Simulation summary

Compound  System  Method  Remark  Result
slab model of the monoclinic Hf$_{0.5}$Zr$_{0.5}$O$_{2}$ (111) surface (P21/c, free-standing, 5 cation layers)  Hf/Zr/Hf/Zr plane sequence, 2 substitutional NH on O sites per side per 49 Å² cell  r2SCAN+rVV10  not checked against measurements; sensitive to the arrangement of H; the k-mesh can miss a band edge  mean electron affinity χ of the two faces, referenced to the bulk conduction band minimum 2.04 eV
slab model of the monoclinic ZrO$_{2}$ (010) surface (P21/c, free-standing, 6 cation layers)  NH-for-O exchange at a coverage of 1 per 27 Å² on each surface  HSE06 on r2SCAN+rVV10 geometries  not checked against measurements; sensitive to the arrangement of H; the k-mesh can miss a band edge  mean electron affinity χ of the two faces, referenced to the bulk conduction band minimum 2.50 eV
substrate-free SnO$_{2}$ film (tetragonal rutile, P42/mnm) with (101) orientation and 6 layers of cations  27 Å² surface cell, each side modified by 1 × (−3 O, +2 N)  one-shot HSE06 on r2SCAN+rVV10 orbitals and geometries  not checked against measurements; a one-shot gap may be too wide; the k-mesh can miss a band edge  mean electron affinity χ of the two faces, referenced to the bulk conduction band minimum 5.15 eV
freestanding HfO$_{2}$ membrane with (111) faces and 3 cation layers, derived from the polar oIII polymorph (Pca2_1)  polar axis along c, 1×2 supercell, 1 O²⁻ transferred from the negative to the positive surface per 90 Å²  HSE06 on r2SCAN+rVV10 geometries  not checked against measurements; the k-mesh can miss a band edge  electron affinity E$_{vac}$ − E$_{C}$ (bulk E$_{C}$, surface with positive bound polarization charge) 2.08 eV; χ (bulk CBM, P⁻ surface) 1.85 eV
isolated Al$_{2}$O$_{3}$(100) slab of 6 cation layers built from the θ phase (C2/m)  indexed on a 11.8 × 2.9 × 5.6 Å cell, 2×1 cell, with 2 × (O replaced by NH) on each face per 33 Å² cell  one-shot HSE06 on r2SCAN+rVV10 orbitals and geometries  not checked against measurements; sensitive to the arrangement of H; the k-mesh can miss a band edge  mean electron affinity χ of the two faces, referenced to the bulk conduction band minimum 0.08 eV
6-cation-layer brookite TiO$_{2}$(100) slab in vacuum  indexing cell: 9.2 × 5.4 × 5.1 Å, adsorbates: none  one-shot HSE06 on r2SCAN+rVV10 orbitals and geometries  not checked against measurements; one-shot gaps come out too wide in this compound; the k-mesh can miss a band edge  χ (mean of both faces) 4.54 eV; calculated band gap (counting any surface states) 4.3 eV
a free-standing (11-20) film of 10 cation layers cut from wurtzite (P63mc) AlN  at -2% biaxial strain, bare  r2SCAN+rVV10  not checked against measurements; the k-mesh can miss a band edge  mean electron affinity χ of the two faces, referenced to the bulk conduction band minimum 1.01 eV